Crystal	Symmetry	System	Functional	Remark	Result
Zr(NEtMe)4 adsorbed on Si0.5Ge0.5(100)-(2×1), with one H on each dimer atom	-	coverage 0.41 per nm², intact	r2SCAN+rVV10	one random arrangement of the alloy	E$_{def}$,surf 0.01 eV; adsorbate contribution to the deformation energy 0.05 eV; E$_{int}$ between the deformed adsorbate and surface -0.81 eV; nonlocal dispersion contribution to the adsorption energy -0.63 eV
gaseous AlCl(NH2)2⁻	-	doublet, anion of: diamidochloroaluminium	ωB97X-D3(BJ)	the ion is at best metastable	d(Al–Cl) 2.247 Å; aluminum–nitrogen distance (centre to ligand) 1.842 Å; smallest angle between Al–Cl and Al–N bonds at the same Al atom 103 degrees; widest angle at aluminum between Al–Cl and Al–N bonds 115 degrees; nitrogen–aluminum–nitrogen angle 109 degrees
gaseous HfCl4(thf)	-	name: tetrachloro(tetrahydrofuran)hafnium	B2GP-PLYP-D3(BJ)//ωB97X-D3(BJ)	not checked against measurements	VIE 10.78 eV; adiabatic ionization energy 9.61 eV; vertical electron affinity EA_v 0.02 eV; electron affinity (adiabatic) 0.49 eV; vertical detachment energy of the anion 1.30 eV
zero-bias MIM junction of FE HfO$_2$(001) (Pca2_1) with Cu(111) on both sides	-	8 cation planes thick, fcc Cu strained to fit the film, abrupt single-domain model, polarization counted from cubic fluorite	r2SCAN+rVV10	this method missed its lab check; the electrode is strained by up to 5.3%; includes any change in the interface's bonding	electron barrier change ΔΦ$_n$ upon polarization switching (away from the electrode minus toward it) -0.25 eV; Φ$_n$(P away from electrode) − Φ$_n$(P toward electrode), scaled to a thick film -0.23 eV; effective screening length of the electrodes -0.019 Å
Si(110) surface covered with adsorbed hydrogen	-	reaction Si3H8(g) + H* → SiH3* + Si2H6(g) (exchange with a surface group; the molecule's Si atom gives one of its own H atoms to the leaving group, and takes the surface's) at a surface Si atom, 1.25 nm² cell	HSE06-D3(BJ)//r2SCAN+rVV10	not checked against measurements	transition-state energy relative to the adsorbed state 1.76 eV; saddle-point energy relative to the separated reactants 1.26 eV; reverse reaction barrier relative to the adsorbed product state 1.79 eV; overall barrier height, largest energy difference between any state and a later, higher one, counting desorption 1.82 eV
aqueous [Ni(C9H6NO)(H2O)4]⁺	-	octahedral, triplet, ligand bound by 1 phenolic O and 1 ring N; ligand, in any protonation state: 8-hydroxyquinolinate	B3LYP-D4/C-PCM with no outer waters	-	bond length from Ni to the ligand's phenolic O 2.018 Å; Ni-N(ring) coordination bond length 2.048 Å; shortest bond distance between nickel and an aqua ligand 2.118 Å; Ni–H2O bond length (max) 2.130 Å
dissociation of adsorbed CH$_4$ into adsorbed CH$_3$ and an adsorbed H atom on Si-terminated MnP-type RhSi(011) (axes b < a < c)	-	-	RPBE//rev-vdW-DF2	-	activation energy from the adsorbed reactant 1.34 eV; E$_a$,app (from the gas-phase reactant) 1.43 eV
the gas-phase dissociation SnCl3(NiPr2) → SnCl3 + NiPr2	-	-	PBE0-D3(BJ)//ωB97X-D3(BJ)	not checked against measurements	BDE at 0 K 2.37 eV
α-AlF$_3$(01$\bar{1}$2) + 1 AlF$_3$	-	ligand transfer F* + SiHCl(CH3)2 → Cl* + SiHF(CH3)2, which hands Cl to the added Al atom (originally bonded to 5 F), 1.92 nm² cell	r2SCAN+rVV10	-	Cl-Al distance of the newly formed bond in the product 2.36 Å
AlN	P63mc	threading edge (a-type) dislocation, Burgers vector 1/3⟨11-20⟩, line along [0001], glide plane (1-100), lowest core structure found, dipole array with cores 16 Å apart	dielectric-dependent r2SCAN hybrid on r2SCAN geometries	the same calculation in HSE06 missed its lab check	energy of the highest occupied state above the bulk valence band maximum, taken over both cores, for a bulk band gap of 6.64 eV 0.53 eV; lowest unoccupied level relative to the bulk VBM (over both cores, bulk band gap 6.64 eV) 5.49 eV
LuRhIn	Pnma, No. 62	r2SCAN structure, axes b < a < c	GGA-PBEsol	-	areal ballistic conductance for transport normal to the (001) plane 0.264 ×10¹⁵ S/m²; areal ballistic conductance for transport normal to the (100) plane 0.410 ×10¹⁵ S/m²; areal ballistic conductance for transport normal to the (010) plane 0.556 ×10¹⁵ S/m²; areal ballistic conductance for transport normal to the (110) plane 0.536 ×10¹⁵ S/m²; areal ballistic conductance for transport normal to the (101) plane 0.362 ×10¹⁵ S/m²; areal ballistic conductance for transport normal to the (011) plane 0.514 ×10¹⁵ S/m²
Ir/TaN/Ir sandwich with fcc (111) metal and a 7-plane, N-terminated B1 TaN(111) interlayer	-	listed from the bottom up, matched at 4:3:4 surface cells, strained by up to 0.7%, each crystal's close-packed rows turned from the last one's by 30° then 30°, the two leads twinned	r2SCAN + Landauer transport	this method missed its lab check on sharp joins of pure metals; an idealized interface; a lower structure may exist	area-specific resistance 3.23 fΩ m²; average electron reflection coefficient 85.9 %; Landauer–Büttiker conductance per unit area 0.2655 ×10¹⁵ S/m²
Ru$_2$B$_3$	P6$_3$/mmc, No. 194	r2SCAN structure	r2SCAN + SOC	-	areal ballistic conductance for transport normal to the (0001) plane 0.338 ×10¹⁵ S/m²; areal ballistic conductance for transport normal to the (10$\bar{1}$0) plane 0.506 ×10¹⁵ S/m²; areal ballistic conductance for transport normal to the (11$\bar{2}$0) plane 0.537 ×10¹⁵ S/m²; areal ballistic conductance for transport normal to the (10$\bar{1}$1) plane 0.517 ×10¹⁵ S/m²
zinc-blende AlAs	F-43m	Co on Al's site, charge -1, 3 unpaired electrons, no free-carrier scattering, 1e20 defects/cm³, 300 K, relaxation-time approximation	PBEsol (partly with r2SCAN force constants) + T-matrix and Boltzmann transport	the same calculation in r2SCAN missed its lab check on dopants that give free carriers; the defect's scattering is probably a little low; leaves out scattering by the defect's spin or reorientation	upper cutoff frequency for 50% of the cumulative phonon thermal conductivity 1.8 THz; phonon mean free path ℓ at which the normalised accumulated κ is 50% 330 nm
bare, unpassivated (110) RuAl	-	surface Al atom (bonded to 6 Ru and 4 Al, and to Cl of the adsorbate; level with the adsorbate-free surface's top heavy atom) beside reacted TiCl4 (split into Cl3Ti (on Al and Ru) and Cl (on Al and Ru)), coverage 1.00 per nm²	r2SCAN+rVV10	other products may be lower	d$_{min}$(Al–Ru) 2.52 Å; longest Al–Ru bond length 2.69 Å; shortest Al–Al bond 2.93 Å; longest Al–Al bond length 2.99 Å; r(Al_surf–Cl_ads) 2.41 Å
reaction ZrCl2* + H* → ZrCl* + HCl* on Si-terminated ZrSi2(021) (axes c < a < b)	-	-	rev-vdW-DF2	this method puts whole depositions too far uphill	Δ$_r$E for separately adsorbed species 2.06 eV
NiSi	Pnma, No. 62	random distribution of Si on the Ni sublattice, 12.0 per 100 lattice sites, or 24% of the Ni sites	GGA-PBEsol	many defects may have changed form on relaxing; a cell changed shape, which a film might not allow	electronic density of states at the Fermi energy, N(E$_F$) 0.35 states/(eV atom)
aqueous-phase Si–Si bond scission by water (aided by HF) in the SiH(SiH$_3$)$_2$-SiH$_3$ cluster model of Si	-	3 further explicit waters, etchant at 1 mol/L, direct path with no adduct	B3LYP-D4/C-PCM	this method missed its lab check	free energy difference at 25 °C between the two points that fix the ωB97M-V barrier (upper minus lower) 169.0 kJ/mol
non-crystalline InGaZnO$_4$	-	Ga atom (bonded to 4 O; 3.30 Å from the defect) at an O vacancy holding one H (charge +1; as H on metal; the missing O was bonded to 1 Ga and 2 Zn; nearest metals Ga at 1.7 Å, Zn at 2.2 Å, Zn at 2.3 Å, Ga at 3.2 Å and Ga at 3.4 Å)	LAK on r2SCAN geometries	such values missed their lab check; a learned potential made the glass	⁷¹Ga quadrupole coupling constant (C_Q) 23.9 MHz
chlorinated ($\bar{1}$11) facet of m-HfO$_2$ carrying 9.2 Cl per square nanometre	-	reaction Hf(HCOO)2* + Cl* + HCOOH(g) → Hf(HCOO)3* + HCl(g) at a top Hf atom (originally bonded to 4 O and 3 Cl), 1.31 nm² cell	rev-vdW-DF2//r2SCAN+rVV10	not checked against measurements; includes the strain of a crowded layer; may include a rearrangement of the surface	ΔE of ligand uptake -0.16 eV
the reaction Ti(NH3)Cl4* → Ti(NH2)Cl4* + H* on N/Ti-terminated TiN(100)	-	-	optB88-vdW//rev-vdW-DF2	the same calculation in rev-vdW-DF2 missed its lab check; a much lower path may exist	activation energy from the adsorbed reactant 1.77 eV
(101) surface of α-cristobalite SiO$_2$ with 4.9 NH$_2$ groups per nm²	-	gain peak (mostly the symmetric C-H stretch of CH3 bonded to N) in the infrared difference spectrum (after less before, reacting groups only, field normal to the surface, 20 cm-1 line width) of the step N-H* + Hf(NEtMe)4 → N-Hf(NEtMe)3* + HNEtMe, 1.6 nm² cell	r2SCAN+rVV10	such values missed their lab check in r2SCAN+rVV10; one of several forms of this termination; the product may have lower forms	band position (harmonic approximation) 2923 cm^-1
a 5-layer stack of WS2 in AbA BcB CbC BaB AbA stacking	-	sites lettered from the bottom, anions in capitals	rev-vdW-DF2 with spin-orbit coupling	not checked against measurements	atom-averaged electrostatic potential of layer 2 minus that of layer 1 (counting from the bottom) -51.9 mV; atom-averaged electrostatic potential of layer 3 minus that of layer 2 (counting from the bottom) -0.6 mV; atom-averaged electrostatic potential of layer 4 minus that of layer 3 (counting from the bottom) -60.2 mV; atom-averaged electrostatic potential of layer 5 minus that of layer 4 (counting from the bottom) -9.0 mV
silver solute at the Σ9 (221)[1$\bar{1}$0] coincidence-site-lattice symmetric tilt boundary in bcc molybdenum	-	one solute atom per 0.89 nm²	RPBE	the same calculation in r2SCAN missed its lab check	min E$_{seg}$ vs. substitutional solute in bulk Mo (E$_{seg}$ < 0: segregation favored) -1.01 eV
fluorinated anatase TiO$_2$(101) at 10.3 F/nm²	-	reaction Ti* + 4 F* + 3 CH4(g) → Ti vacancy + TiF(CH3)3(g) + 3 HF(g) at a top Ti atom (originally bonded to 4 O and 2 F), 1.16 nm² cell	RPBE//r2SCAN+rVV10	r2SCAN+rVV10 missed its lab check on which materials etch	energy of the overall reaction per atom removed 7.88 eV
wurtzite Al$_{0.67}$Sc$_{0.33}$N(0001) film sandwiched between Ti-terminated TiN(111) electrodes under short-circuit conditions	-	8 cation planes thick, ordered alloy with zigzag chains of the rarer cation, at +2% biaxial strain, rock-salt TiN strained to fit the film, abrupt single-domain model	RPBE on r2SCAN+rVV10 geometries	the same calculation in HSE06 missed its lab check	φ$_{Bn}$ at the interface where P points from the electrode into the film 0.37 eV; electron barrier height for polarization directed toward the interface 1.34 eV; hole injection barrier at the electrode from which the polarization points away 2.34 eV; Schottky barrier for holes Φ$_{Bp}$ (P toward the contact) 1.37 eV
amorphous ternary oxide containing indium and gallium in a mole ratio of 1 to 1	-	O atom (bonded to 2 In and 1 Ga; 3.74 Å from the defect) at interstitial H (charge -1; as a hydroxyl; nearest metals Ga at 2.5 Å, In at 2.7 Å, Ga at 2.8 Å, In at 3.1 Å and Ga at 3.3 Å)	r²SCAN	not checked against measurements; a learned potential made the glass; it may ionize in a larger cell; metals trap two of the electrons, and in HSE06 such forms are almost never as stable as charge +1; includes a lasting rearrangement of the glass; without the cell's charged background, about 0.2 eV higher per unit of positive charge; with the core hole its sign may differ	O 1s XPS binding energy shift (initial-state approximation) referenced to the mean of all O sites in the defect-free film -0.33 eV; initial-state O 1s core-level shift (CLS) from the same atom's binding energy in the pristine structure -0.14 eV
reaction of HF with the tin silicate model compound Sn(OH)$_3$-OSi(OH)$_3$ to break the Sn–O bond under aqueous conditions	-	3 further explicit waters, etchant at 1 mol/L, a path on which the metal first binds the new group	ωB97M-V/C-PCM//B3LYP-D4	this method missed its lab check; the metal has fewer neighbors than in many solids, so may react far more easily than its film; the metal may hold too few waters; ωB97M-V's barriers on metals are below measured ones; forms with a further bridge, which can be much lower, were left out	Gibbs energy of activation at 25 °C taken as the largest increase from the reactants or any preceding minimum on or off the reaction path 51.6 kJ/mol; log10 of the reaction rate per bond in 1/s from the Eyring equation at 25 °C with 1 M etchant 3.8
TiSi	Pnma, No. 62	(111) facet, outer planes as cut: Ti/Ti/Si/Ti at depths of 0.0/0.3/0.5/0.7 Å, axes: 6.5 × 3.6 × 5.0 Å	RPBE//rev-vdW-DF2	not checked against measurements	E$_{surf}$ (at mid-range chemical potentials) 2.43 J/m^2
a single W adatom on W(110) under 1.5% of biaxial compression	-	-	r2SCAN+rVV10	not checked against measurements	ΔE$_{hop}$, easy direction 0.957 eV
gaseous Pd(hfac)	-	name: (hexafluoroacetylacetonato)palladium	binary-encounter-Bethe (BEB) theory on Hartree-Fock orbitals with an ωB97M-V threshold	not checked against measurements; its ionization threshold is unsure; Hartree-Fock's electronic state may differ from DFT's	total cross section for ionization by electron impact at 10 eV 0.0397 Å²; total cross section for ionization by electron impact at 12 eV 0.308 Å²; total cross section for ionization by electron impact at 15 eV 1.20 Å²; total cross section for ionization by electron impact at 20 eV 3.59 Å²; total cross section for ionization by electron impact at 30 eV 9.42 Å²; total cross section for ionization by electron impact at 50 eV 16.1 Å²
N on O's site in a stack of monoclinic HfO$_2$(010) between Mo(110) electrodes	-	9.7 Å from the electrode's outer plane at interface 1, in the monoclinic HfO2, at a site bonded to 3 Hf, 9.4×10¹³ per cm²	HSE06	one site in one model	charge state adopted at the electrode's Fermi energy -1 e; Bader electrons gained by the electrode from the defect -0.27; d(N–Hf), shortest bond of the N atom 1.99 Å; Bader partial charge of N -1.70 e